Simulation summary

Crystal & Symmetry & Case & Theory & Remark & Result \\
\hline
amorphous SiN:H containing 20 at.% hydrogen (modeled as Si₄₄N₆₂H₂₆) & - & reaction Si-N + H2 → Si-H + H-N of one molecule with one Si-N bond, single reaction site picked for a low TS: breaking bond 1.75 Å, first shell of attacked Si 4 N, first shell of leaving N 3 Si, angles to the bond at leaving atom 116° and 133° & r2SCAN+rVV10 & this method missed its lab check on reaction energies; the glass is a bond-switching model; the attacked bond doesn't fully break & free energy of reaction (each gas at 1 bar, 25 °C) 0.28 eV; free energy of reaction (each gas at 1 bar, 400 °C) 0.79 eV; free energy of reaction (each gas at 1 bar, 900 °C) 1.48 eV \\
O diffusion along the coincidence interface of Rh(111) with Ta-terminated WC-type TaN(0001) & - & lattices matched 16:13 by surface cells, in-plane rotation 13.9°, TaN lattice strained to fit by 1.5% and 1.5% & DFT (r2SCAN) & this method missed its lab check; an idealized interface & energy of the substitutional O above the most stable state of O there 1.37 eV; energy of the interstitial O above the most stable state of O there 0.00 eV \\
gas-phase dissociative electron attachment e⁻ + MgH(NMe2) → MgH + NMe2⁻ & - & - & PBE0-D3(BJ)//ωB97X-D3(BJ) & not checked against measurements & thermochemical threshold energy at 0 K 2.30 eV \\
O adlayer on MnP-structured RhSi(011), Si-terminated, indexed in the b < a < c axis setting & - & supercell area of 1.58 nm² & optB88-vdW//rev-vdW-DF2 & not checked against measurements; the surface itself rearranges; lies above a mixture of thinner and denser layers in rev-vdW-DF2; may be far too high, as forms that rebuild the surface were set aside & mean formation energy per adsorbate (13.3 per nm², against O2(g)) -2.58 eV \\
CNH₂* → NH₂* + C* on Ir(111) & - & - & harmonic transition-state theory on rev-vdW-DF2 & this method missed its lab check on barriers & log10 of the forward rate constant in s⁻¹ (200 °C) -6.2; log10 of the forward rate constant in s⁻¹ (300 °C) -2.9; log10 of the forward rate constant in s⁻¹ (400 °C) -0.6; log10 of the backward rate constant in s⁻¹ (300 °C, per site at unit coverages) 1.8 \\
glassy Hf₂Si₂O₅N₂ & - & reaction Si-O + H2O → Si-OH + H-O of one molecule with one Si-O bond, at one 1.62 Å bond picked for a low transition state and for a low product, with the attacked Si bonded to 3 O and 1 N, and the leaving O to 2 Si at an angle of 132° to the bond, before the molecule comes & r2SCAN+rVV10 & a learned potential made the glass & Bader charge of the attacked Si 3.21 e; Bader charge of the leaving O -1.64 e \\
gaseous BiBr3 & - & name: bismuth tribromide & binary-encounter-Bethe (BEB) theory on Hartree-Fock orbitals with an ωB97M-V threshold & not checked against measurements & total electron-impact ionization cross section at 100 eV 14.8 Å²; total electron-impact ionization cross section at 200 eV 10.9 Å²; total electron-impact ionization cross section at 500 eV 6.03 Å²; total electron-impact ionization cross section at 1000 eV 3.57 Å² \\
wurtzite GaN doped with 16.7% Dy on the cation sites & - & unstressed single-domain crystal, disorder represented by a single Ga₄₀Dy₈N₄₈ quasirandom cell & r2SCAN+rVV10 & - & clamped-ion piezoelectric constant e33 -0.87 C/m²; internal-strain part of the piezoelectric constant e33 2.13 C/m²; clamped-ion elastic constant C33 391 GPa \\
oxygen vacancy near the interface of (11̄00)-oriented GaN with SiO₂ & - & within amorphous SiO₂ at 1.4 Å from interface 2, bonded neighbors of site: 2 Si, E_F − E_V(GaN) = 0, vs. molecular O₂ & HISS & one site in one model; not checked against measurements & formation energy (charge +2) 1.72 eV; formation energy (charge +1) 3.97 eV; formation energy (charge 0) 5.61 eV \\
the reaction Ni(acac)2* → Ni(acac)* + acac* on Al/Ni-terminated NiAl(110) precovered with 1.8 acac per nm² & - & 1.64 nm² cell, acac: acetylacetonate & optB88-vdW//rev-vdW-DF2 & the same calculation in rev-vdW-DF2 missed its lab check on clean surfaces' barriers; DFT didn't follow the whole path; the clean surface's value is doubtful; it binds differently on the clean surface & energy of the transition state less that on the clean surface, both relative to the gas 0.22 eV \\
quartz (SiO₂) & P3₂21 & complex formed by a germanium substitutional on silicon and a hydrogen interstitial defect, charge -1, C1 symmetry, local vibrational mode: the 2nd highest of 2, a bend or wag of H across its bond to O, in a phonon gap & DFT (r2SCAN) & its lab check passed, but had no case like this; the structure may be metastable in r2SCAN & harmonic wavenumber 962 cm-1; harmonic wavenumber (¹⁸O in place of ¹⁶O at an O 0.98 Å from the defect's H) 944 cm-1 \\
wurtzite GaN & - & copper substitutional on gallium, charge -1, spin 1/2, about Cs symmetry, nucleus: N with 3 Ga at 1.92 Å and 1 Cu at 1.96 Å, 1.96 Å from the atom with the most spin & PBEsol on HSE06 geometries & not a gapped ground state in this method & isotropic ¹⁴N hyperfine coupling a 21.1 MHz; axial ¹⁴N hyperfine coupling b (A∥ = a + 2b) 8.63 MHz; quadrupole coupling eQVzz/h of ¹⁴N 0.48 MHz; net spin on the atom (in its Voronoi cell) 0.183 electrons \\
interstitial Cl in amorphous In-Ga-Zn oxide (In:Ga:Zn = 1:4:1) & - & mean over sites, Fermi level at the conduction band minimum, against ½Cl2 & DD-PBE0 & a learned potential made the glass; not checked against measurements & formation energy (charge -1) -1.36 eV \\
Hf3Ni2Si3 & Cmcm & r2SCAN structure, axes a < b < c & hybrid DFT (HSE06) & - & product ρλ of resistivity and mean free path (constant mean free path, along a) 28.2 ×10⁻¹⁶ Ω m²; product ρλ of resistivity and mean free path (constant mean free path, along b) 15.6 ×10⁻¹⁶ Ω m²; product ρλ of resistivity and mean free path (constant mean free path, along c) 16.3 ×10⁻¹⁶ Ω m²; product ρλ of resistivity and mean free path (constant mean free path, from the conductivity's mean over directions) 18.6 ×10⁻¹⁶ Ω m² \\
oxidation of the Ga–As bond in the GaAs cluster model Ga(OH)₂(H₂O)-AsH₂ by H₂O₂ in aqueous solution & - & 1 M etchant, 3 extra explicit solvent waters, competing path to the lowest found, oxidation in multiple steps & DLPNO-CCSD(T)/CBS//B3LYP-D4 plus ωB97M-V/SMD solvation & this method missed its lab check; the metal has fewer neighbors than in many solids, so may react far more easily than its film; the metal may hold too few waters; ωB97M-V's barriers on metals are below measured ones & Gibbs energy barrier at 25 °C (largest rise from the reactants or any minimum reached first) 96.1 kJ/mol \\
the gas-phase abstraction IrCl(CO)3 + H → Ir(CO)3 + HCl & - & - & PBE0-D3(BJ)//ωB97X-D3(BJ) & the same calculation in ωB97M-V missed its lab check on activation energies; strong spin-orbit coupling is left out & activation enthalpy at 298 K (from separated reactants, doublet path) -38.3 kJ/mol \\
cubic Al & Fm3̄m & pair of substitutional ruthenium (replacing aluminum) and interstitial oxygen atoms, 108-atom host supercell & PBEsol on rescaled r2SCAN geometries & not checked against measurements; takes r2SCAN's k-mesh correction, which is too large for this functional; may not be converged with the k-mesh; only an order of magnitude, with no vibrational entropy & log10 of the equilibrium pairing constant (the pairs' concentration over the product of the lone atoms', all per host atom, in dilute solution at 100 °C) 2.2; log10 of the equilibrium pairing constant (the pairs' concentration over the product of the lone atoms', all per host atom, in dilute solution at 400 °C) 1.8 \\
reactant complex of the gas-phase reaction Ru(C2H5)Cp(CO) + Si(OOH)(OSiH3)3 → RuH(OOSi(OSiH3)3)(C2H5)Cp(CO) & - & singlet; second reactant: a molecular model of a hydroperoxide; surface modeled: silica & PBE0-D3(BJ)//ωB97X-D3(BJ) & not checked against measurements & enthalpy at 298 K relative to the separated reactants -46.7 kJ/mol \\
diamond cubic Si & - & complex formed by substitutional selenium and a chlorine interstitial defect, charge +1, atom: Se with 6 Si at 2.40 to 2.98 Å and 1 Cl at 2.69 Å, part of the defect & r2SCAN ΔSCF & such values missed their lab check, which had only other elements; one k-point can split like atoms by about 0.3 eV & initial-state part of the Se 3d shift (relative to Se on Si's site at charge 0) -0.06 eV \\
amorphous gallium zinc oxide with an atomic Ga:Zn ratio of 1:1 & - & Ga atom (bonded to 4 O; 3.26 Å from the defect) at interstitial H (charge -1; as a hydroxyl; nearest metals Ga at 2.4 Å, Zn at 2.4 Å, Ga at 2.7 Å, Ga at 2.8 Å and Ga at 2.8 Å) & DFT (r2SCAN) & such values missed their lab check; a learned potential made the glass; metals trap two of the electrons, and in HSE06 such forms are almost never as stable as charge +1; includes a lasting rearrangement of the glass & quadrupole coupling C_Q of ⁷¹Ga 12.1 MHz; field-gradient asymmetry η 0.13 \\
gaseous PbH⁺ & - & singlet, cation of: lead monohydride & ωB97X-D3(BJ) & - & zero-point energy 0.111 eV; harmonic wavenumber 1795 cm-1 \\
Co(CO)* on Co/Si-terminated CoSi(100) with Si* preadsorbed at 12.8 nm⁻² & - & supercell area of 1.17 nm² & r2SCAN+rVV10//rev-vdW-DF2 & the same calculation in rev-vdW-DF2 missed its lab check on clean surfaces; the energy of spin polarization is rev-vdW-DF2's; the slab's lower magnetic state isn't used & change in adsorption energy from the clean surface (positive if weaker) -1.07 eV \\
solution equilibrium [Sc(H₂O)₇]^3+ + NO₃^- <=> [Sc(NO₃)(H₂O)₅]^2+ + 2 H₂O with water as the solvent & - & ligand, in any protonation state: nitrate & ωB97M-V/SMD//B3LYP-D4 with 12 explicit outer waters & this method missed its lab check; the method's mean absolute error on like measurements is 1.8 log units; a species may have a lower form & log10 of the binding constant at 25 °C 3.0; standard Gibbs energy of reaction at 25 °C -17.4 kJ/mol \\
θ-Al₂O₃ & C2/m & complex formed by a fluorine substitutional on oxygen and a missing aluminum atom, lowest-energy structure taken separately for each charge & hybrid DFT (HSE06) & not checked against measurements & relaxation volume (charge 0) -1.2 Å³ \\
clean Co(0001) surface & - & reaction Hf(NMe2)4 → C8H23HfN4* + H* (by C-H scission; Hf(NMe2)4 = tetrakis(dimethylamido)hafnium) at a full inhibitor layer of (dimethylamino)trimethylsilane (bound by SiMe3(NMe2) → SiC5H14N* + ½ H2; 2.0 per nm²), less one molecule per cell,, surface cell area 1.47 nm² & optB88-vdW//r2SCAN+rVV10 & not checked against measurements; an unconfirmed saddle & transition-state energy (relative to the separated reactants) -0.70 eV; activation barrier (from the adsorbed state) 0.67 eV \\
surface reaction CH₃CH* + O* ⟶ CH₂CH* + OH* on the Rh(111) slab & - & - & rev-vdW-DF2 & - & C-H distance in the transition state (breaking bond) 1.44 Å; H-O distance in the transition state (forming bond) 1.41 Å; magnitude of the transition state's imaginary frequency (rigid slab) 1472 cm-1; net Bader charge on the adsorbate in the transition state -0.76 e; zero-point correction to the forward barrier -0.13 eV \\
CuCl* → Cu* + Cl* on Al-terminated θ-CuAl₂(001) & - & - & harmonic transition-state theory on r2SCAN+rVV10//rev-vdW-DF2 & the same calculation in rev-vdW-DF2 missed its lab check on barriers; the surface itself rearranges; no saddle, as the path falls straight to the products & log10 of the forward rate constant in s⁻¹ (200 °C) 12.4; log10 of the forward rate constant in s⁻¹ (300 °C) 12.4; log10 of the forward rate constant in s⁻¹ (400 °C) 12.4; log10 of the backward rate constant in s⁻¹ (300 °C, per site at unit coverages) 11.7; log10 of the reaction probability per collision from the gas (300 °C) 0.0 \\
transition state for the gas-phase ligand-exchange reaction TaF₅ + Si₂H₆ → TaHF₄ + SiH₃SiH₂F & - & singlet-state reaction & ωB97X-D3(BJ) & - & Si-F distance (forming bond) 1.90 Å; Si-F Mayer bond order (forming bond) 0.50 \\
hydroxylated (1̄11) surface of monoclinic HfO₂ with 2.3 terminal and 2.3 bridging OH groups per nm² & - & C atom (in C9H21HfO3; bonded to 3 H and C; one of 6 alike) of the adsorbed product of the step O-H* + Hf(OiPr)4 → O-Hf(OiPr)3* + iPrOH, adsorbed at a surface density of 0.76 × 10¹⁴ per cm² & r2SCAN on r2SCAN+rVV10 geometries & the product may have lower forms & Bader charge of C (ground state) -0.02 e; Bader charge of C (with the core hole, counting its charge) -1.09 e; adsorbate's gain of Bader electrons with the core hole (which overstates the charge transfer) 0.12; range of the initial-state C 1s shifts over the like atoms (highest less lowest) 0.26 eV \\
amorphous InGaZnO4 & - & O atom (bonded to 1 In and 3 Zn; 2.77 Å from the defect) at interstitial H (charge -1; as H on metal; nearest metals In at 1.9 Å, Zn at 2.1 Å, Ga at 2.1 Å, Zn at 2.3 Å and In at 3.1 Å) & DFT (r2SCAN) & not checked against measurements; a learned potential made the glass; usually not the lowest form at this charge; without the cell's charged background, about 0.2 eV higher per unit of positive charge; with the core hole its sign may differ & initial-state O 1s binding-energy shift (relative to its element's mean in the defect-free film) -0.23 eV; initial-state O 1s binding-energy shift (relative to the same atom without the defect) -0.11 eV \\
Pca2₁ ZrO₂ with 3.12% Sr on cation sites, compensated by vacancies on 1.56% of O sites & - & fully relaxed, single Zr₃₁SrO₆₃ SQS & r2SCAN+rVV10 & not checked against measurements & lattice constant a 5.281 Å; lattice constant b 5.066 Å; lattice constant c 5.106 Å \\
4H-SiC & P63mc & Er on C's site, on the 2a site with 4 Si neighbours at a mean 1.89 Å & hybrid DFT (HSE06) & the host's gap may be too narrow; not checked against measurements; 4f levels left out & transition level above valence band (+4/+3) 0.49 eV; transition level below conduction band (+4/+3) 2.65 eV; transition level above valence band (+3/+2) 1.19 eV; transition level below conduction band (+3/+2) 1.95 eV; transition level above valence band (+2/+1) 1.94 eV; transition level below conduction band (+2/+1) 1.20 eV \\